crystal	symmetry	theory	shear modulus μ [GPa]	Young's modulus of elasticity [GPa]	lab value
CsPd4Bi12	Im-3	r²SCAN+rVV10	22	60	-
YAsS	Pnma	r²SCAN+rVV10	62	152	-
Ti3Se2S4	P3m1	r²SCAN+D4	26	62	-
shirokshinite (KNaMg2Si4O10F2)	-	r²SCAN	29	76	-
NiAs-type titanium arsenide	P6_3/mmc	PBEsol	71	179	-
Cs2AuBr5	P4/mmm	r²SCAN+rVV10	7	17	-
zinc triflate	R-3	r²SCAN+rVV10	14	34	-
ZrTi2Ge	P4_2/n	r²SCAN	61	157	-
ThMnSi2	Cmcm	r²SCAN	73	176	-
LiTbS2	R-3m	r²SCAN+rVV10	33	82	-
In2ZrSe3	P2_1/m	r²SCAN+rVV10	12	30	-
CaSn3Te4	R-3m	r²SCAN+rVV10	29	71	-
2H-LiTaS2	-	r²SCAN	65	158	-
HP-Bi2O3	P31c	r²SCAN	33	78	Bi2O3 (β (tetragonal)): Young's modulus = 90 GPa (490 nm film on fused quartz, (021) oriented, nanoindentation)
Nb5GaSi2	I4/mcm	r²SCAN	127	314	-
ZrP2S7	Fddd	r²SCAN+rVV10	14	35	-
CaB4	P4/mbm	LDA	122	291	-
Ti9C2N4	P-3c1	r²SCAN	122	312	-
W2Mo3Si3	Ibam	PBEsol	132	341	-
Ca2IrO5	Pnma	r²SCAN+rVV10	57	144	-
Ti10VBi5	I422	r²SCAN	52	132	-
eta-Nb4Ni2C	-	r²SCAN	97	254	-
Zr6CoAs2	P-62m	r²SCAN+rVV10	74	188	-
O3-sodium ferrite	-	r²SCAN+U	81	200	-
cubic Laves phase ZrW2	-	PBEsol	89	237	-
MgZnSn2O6	R3	r²SCAN	90	233	-
Rb3PbF6	P21/c	r²SCAN	10	26	-
strontium hexafluorosilicate	R-3m	r²SCAN	32	83	-
V2Si2O7	P-1	r²SCAN+U	80	209	-
Rh3Te2	Cmcm	r²SCAN+rVV10	59	158	-
Sr3ScCrO6	R-3c	r²SCAN	74	186	-
Sr3Cu3Zn	Cmcm	r²SCAN	19	48	-